Calculated properties

We ran TM on Ni$_6$CuAu (P2/m, No. 10) (superlattice with 1/1 periodicity) and found that its magnetic moment is 0.42 μB/atom.